Simulation summary

With vdW-DF-cx, we obtain for RuRbKO2Cl4 [#119] (remark: doubtful: the cell and its end members may not have kept one structure) an energy of mixing from Rb2RuO2Cl4 and K2RuO2Cl4 in the I4/mmm structure of 2.167 meV/atom.